Computed values

crystal & space group & system & functional & upper cut-off frequency enclosing 50% of the integrated spectral thermal conductivity κ(ω) [cm⁻¹] & upper cut-off frequency enclosing 90% of the integrated spectral thermal conductivity κ(ω) [cm⁻¹] \\
\hline
tetragonal CoCrMnO$_4$ & P4$_1$22, no. 91 & at a temperature of 300 K & r2SCAN+U & 78 & 143 \\
monoclinic CaK$_2$Se$_4$Zr & P2/m, no. 10 & at a temperature of 600 K & r2SCAN+rVV10 & 60 & 131 \\
monoclinic MgO$_6$Y$_2$Zr & P2$_1$/c, no. 14 & at a temperature of 300 K & DFT-r2SCAN & 64 & 224 \\
orthorhombic In$_2$S$_2$Se$_2$Sr & Cccm, no. 66 & at a temperature of 600 K & r2SCAN+rVV10 & 34 & 96 \\
rhombohedral SSb$_2$Te$_2$ & R-3m, no. 166 & at a temperature of 300 K & r2SCAN+rVV10 & 34 & 118 \\
cubic CrGe & P2$_1$3, no. 198 & at a temperature of 600 K & DFT-r2SCAN & 52 & 125 \\
FeCrV4O12 & C2 & at 600 K & r2SCAN+U & 56 & 169 \\
monoclinic Ga$_4$O$_8$Sn & C2/m, no. 12 & at a temperature of 300 K & DFT-r2SCAN & 75 & 202 \\
rhombohedral CoMn$_3$O$_8$ & R-3m, no. 166 & at a temperature of 600 K & r2SCAN+U+rVV10 & 137 & 306 \\
chalcopyrite CuGaS$_2$ & - & at a temperature of 600 K & DFT-r2SCAN & 40 & 74 \\
cubic Cr$_4$CuFeSe$_8$ & F-43m, no. 216 & at a temperature of 600 K & DFT-r2SCAN & 46 & 91 \\
Ag2Al2TeSe3 & C2 & at 300 K & r2SCAN+rVV10 & 32 & 112 \\